Simulation summary

a fit to the RPA's screening (on r2SCAN's bands) run on Li2BeH4 (I-4) finished: inverse range of the screening = 1.16 Å⁻¹
r2SCAN+rVV10 run on SbCl5 (P6_3/mmc) finished: field gradient Vzz at Cl = 29.17 10²¹ V/m², asymmetry η of the gradient at Cl = 0.22, quadrupole resonance frequency of ³⁵Cl = 29.04 MHz, quadrupole coupling of ³⁵Cl = 57.62 MHz
evGW0 from r2SCAN run on rocksalt BaTe finished: least direct gap by evGW0 = 3.62 eV
r2SCAN with independent particles and HSE06's gap, at 589 nm run on Na3SBr (Pm-3m), gap: HSE06, wavelength: 589, thickness: 500 finished: refractive index at 589 nm = 1.75, birefringence at 589 nm = 0.000
r2SCAN meta-GGA run on Th2O2SeS (P4/nmm) finished: net magnetic moment = 0.00 μB/atom
GGA-PBEsol run on La2Ru2I (P63/mmc) finished: computed band gap = 0.00 eV
rev-vdW-DF2 run on PtI2Br2 (I4/mmm) finished: density = 6.87 g/cm³, energy above competing phases = 198 meV/atom, states at Fermi level = 1.59 per eV per atom
r2SCAN meta-GGA run on TiMoN2 (P63/mmc) finished: density = 7.27 g/cm³, cohesive energy = 6.09 eV/atom, states at Fermi level = 0.434 per eV per atom
r2SCAN meta-GGA run on Ca2PtIn (Fm-3m) finished: share of sunlight that a flat surface absorbs = 28 %, plasmonic quality −ε1/ε2 at 555 nm = 1.54, reflectance at 555 nm = 68 %, transmittance of daylight through a film 10 nm thick = 60 %, contrast of the reflectance between polarisations at 555 nm = 0 points
vdW-DF-cx run on K2PtCl6-type Tl2ZrCl6 finished: formation energy = -1.65 eV/atom
PBEsol, from the Fermi surface run on Y2ThIrBr3 (P2_1/m) finished: mean plasma frequency = 0.87 eV
r2SCAN+rVV10 run on rocksalt ZrN (Fm-3m) finished: width of the clear window above the lowest plasmon = 0.32 eV, width of the hyperbolic range of photon energy = 0.00 eV, chroma C* = 8, lightness L* = 97, redness a* = -2, yellowness b* = 8